DFT results

formula	system	method	remark	ΔE$_{B}$(O 1s, initial state) with respect to the pristine-film O average [eV]	initial-state ΔBE(O 1s) vs. the same atom without the defect [eV]
InGaZnO$_{4}$ (amorphous, low density, 4.75 g/cm³)	O atom (bonded to 1 Ga and 3 Zn; 3.54 Å from the defect) at interstitial H (charge -1; as a hydroxyl; nearest metals Zn at 2.5 Å, Zn at 2.5 Å, Zn at 3.2 Å, Ga at 3.6 Å and In at 3.6 Å)	r²SCAN	not checked against measurements; a learned potential made the glass; metals trap two of the electrons, and in HSE06 such forms are almost never as stable as charge +1; without the cell's charged background, about 0.2 eV higher per unit of positive charge; with the core hole its sign may differ	-0.26	-0.12